formula, symmetry, system, functional, remark, result
GaSiGe2, P1, -, LDA, -, electronic DOS in a window of about ±0.4 eV centered on the Fermi energy 0.373 states/eV per atom
FeGa7Se8, No. 8, far pair, PBEsol, "doubtful: the moment doesn't fit the electron count, so bands are partly filled on this k-mesh", net μ_spin per cell 7.539 Bohr magnetons; largest atomic spin magnetic moment 2.952 Bohr magnetons
Zn, -, "(10-10) film, about 11 Å thick", PBEsol, -, electron work function 4.39 eV
MoWS2Se2, No. 8, -, PBE+D3(BJ), -, volume per atom 18.6 Å³ per atom
(100) tetragonal molybdenum dioxide surface, -, 11.5 Å film, PBEsol, -, electronic DOS in a window of about ±0.2 eV centered on the Fermi energy 0.724 states/eV per atom; spin polarisation of the electronic states near the Fermi level 8.28 %; largest atomic spin magnetic moment 0.698 Bohr magnetons
LiInTa2N4, I-4m2, "neutral Ta-on-In antisite, 32-atom cell", PBEsol, -, electronic DOS in a window of about ±0.4 eV centered on the Fermi energy 0.201 states/eV per atom
(11-20) NbTiC surface, No. 156, 7.6 Å film, PBEsol, -, electronic DOS in a window of about ±0.2 eV centered on the Fermi energy 0.825 states/eV per atom
LaSb (lanthanum antimonide), -, "(001)-oriented slab, about 13 Å thick", HSE06, doubtful: this k-mesh is coarse for a metal, electron work function 3.90 eV
CuMgP, No. 62, "Cd(Cu) defect, 1 in 8", r²SCAN, -, calculated largest spacing between adjacent energy levels near the Fermi level 0.226 eV; calculated ε(lowest unoccupied) − ε(highest occupied) 0.000 eV
In6P4AsSb, No. 8, "Se(P) defect (site 1 of 4), 25% Se", r²SCAN, -, lattice parameter a 22.65 Å; unit-cell edge length b 4.355 Å; cell length c 7.511 Å; average bond length at the dopant site (4 nearest neighbors) 2.758 Å; relative change in mean atomic volume 5.033 %
La2YS3, Immm, -, revTPSS, doubtful: it includes the strain energy of another functional's geometry, E_form -2.20 eV atom⁻¹
TiIrSi2, P21/m, -, PET-MAD-S 1.6 (machine-learned potential), -, volume per atom 14.1 Å³ per atom
Zn2CdS2Se, No. 156, "In(Zn) defect (next to 3 S and 1 Se), 1 in 8", HSE06, doubtful, net μ_spin per cell 0.500 Bohr magnetons; largest atomic spin magnetic moment 0.151 Bohr magnetons
(11-20) InCuSSe surface, No. 156, 6.0 Å film, PBEsol, -, ionization potential 5.10 eV
Zn4S3O, P-43m, -, LDA, -, highest Γ-point phonon frequency of the simulation cell 429.1 1/cm
SiGe7, No. 156, "As(Si) defect, 1 in 4", PBEsol, -, lattice parameter a 4.016 Å; cell length c 13.06 Å; average bond length at the dopant site (4 nearest neighbors) 2.523 Å; relative change in mean atomic volume 1.207 %
4Hb-tantalum diselenide, No. 194, "two-dimensional structure, 2 layers", PBE+D3(BJ), -, energy of cleavage 0.64 J/m²
CuGaW2O8, P2, "P substituting for O (site 4 of 4), 1 in 16", r²SCAN, doubtful, net μ_spin per cell 1 Bohr magnetons; largest atomic spin magnetic moment 0.431 Bohr magnetons
YSc3AlInAs6, Pmm2, "neutral As vacancy (site 5 of 6), 24-atom cell", PBEsol, -, average outward movement of the atoms coordinating the defect site 0.052 Å; largest displacement magnitude among host-lattice atoms 0.323 Å
In3Ga2As5, Cm, "neutral Li interstitial, 30-atom cell, from the pure elements", PBEsol, doubtful, energy of formation -0.22 eV
orthorhombic PtSi, Pnma, "neutral Pt interstitial, 32-atom cell", PBE, -, electronic DOS in a window of about ±0.4 eV centered on the Fermi energy 0.243 states/eV per atom
CGeSi14, P-4m2, "neutral O interstitial, 32-atom cell", PBEsol, -, largest displacement magnitude among host-lattice atoms 0.454 Å
Al2In2P3As, No. 6, "Si(As) defect, 1 in 4", MACE-MPA-0+D3(BJ) (machine-learned potential), -, substitution energy 1.38 eV
AlBN2, P3m1, "(11-20) surface, 12.8 Å film", PBE, doubtful: it includes the strain energy of another functional's geometry, surface energy 0.44 J/m²